Computed values

* orthorhombic MnGaAl₃ (space group Imma), spins ferromagnetic: r²SCAN (remark: doubtful) mean atomic volume 15.7 Å³ per atom
* tetragonal AgInSn (space group P4mm), at 4 GPa: r²SCAN mean atomic volume 21.7 Å³ per atom
* MoWCo4Ni2 (space group Cmmm): GGA-PBEsol mean atomic volume 11.3 Å³ per atom
* tetragonal Cu₂ZnGaTe₄ (space group I-4), -0.5% uniaxial strain along [100]: HSE mean atomic volume 27.2 Å³ per atom
* orthorhombic Ti₆W₅Al (space group Immm): PET-OMat-S (machine-learned potential) mean atomic volume 16.1 Å³ per atom
* NdPd2Pb2 (space group I4/mmm): HSE (remark: not the ground state; doubtful: the cell isn't fully relaxed) mean atomic volume 24.7 Å³ per atom
* rhombohedral Zr₄SiN₅ (space group R-3m): CHGNet 0.3.0 (machine-learned potential) mean atomic volume 11.4 Å³ per atom
* orthorhombic YRu₂BP (space group Cmcm): SCAN+rVV10 mean atomic volume 14.8 Å³ per atom
* tetragonal Sc₃CoZn₂ (space group P4/mmm): GGA-PBEsol mean atomic volume 16.8 Å³ per atom
* Ti2Nb2Cr6CoNi (space group P2/m): HSEsol mean atomic volume 12.6 Å³ per atom
* orthorhombic SrMgSi (space group Pnma), -2% uniaxial strain along [100]: GGA-PBEsol mean atomic volume 24.4 Å³ per atom
* orthorhombic NbW₃Se₈ (space group Pmm2): r2SCAN+D3(BJ) mean atomic volume 20.8 Å³ per atom